Calculated properties

Within ωB97M-V//ωB97X-D3(BJ), O-atom loss on electron ionization of gaseous NbOF$_{2}$ (products: NbF$_{2}$⁺ + O + 2 e⁻) (remark: not checked against measurements; unsure, as CCSD(T) disagrees) is found to have a thermodynamic threshold (T = 0 K) of 15.06 eV.

the gas-phase ion-pair formation e⁻ + tmeda → (CH3)2NCH2CH2N(CH2)CH3⁺ + H⁻ + e⁻ (parent molecule: tetramethylethylenediamine) was studied in B2GP-PLYP-D3(BJ)//ωB97X-D3(BJ) (remark: not checked against measurements), where its thermodynamic threshold (T = 0 K) equals 8.35 eV.